BaInAlTe4 [P4/nbm] / HSE / theoretical smallest direct gap 1.831 eV
Mg4PtPdGe2 [P-6m2], (11-20) surface, 8.8 Å film / optB88-vdW (remark: doubtful: it includes the strain energy of another functional's geometry) / surface energy 0.78 J/m²
Ru2NiCu [P2/m], neutral vacancy on the copper sublattice (V_Cu), 32-atom supercell, elemental reference states / r²SCAN / formation energy 1.61 eV
MoNi7 [P-6m2], neutral vacancy on the nickel sublattice (V_Ni) (site 1 of 3), supercell size: 24 atoms, chemical potential limit: Mo-rich / SevenNet-0 (machine-learned potential) / formation energy 1.21 eV
zinc(II) oxide (ZnO) [I4cm], (110) face, d_slab = 9.0 Å / rigid-ion Morse (force field) / surface energy 1.01 J/m²
YPd2Sb [P63/mmc], neutral B interstitial, 32-atom cell / r²SCAN / largest shift of a host atom 0.865 Å
monoclinic V6C5 [C2/m], neutral vacancy on the carbon sublattice (v_C) (site 1 of 3), supercell size: 33 atoms, chemical potential limit: C-rich / MACE-MPA-0 (machine-learned potential) / formation energy 1.14 eV
Ga2AlBN4 [P-42m], germanium on the boron site (Ge_B), 1 of 4 replaced / r²SCAN / substitution energy 2.82 eV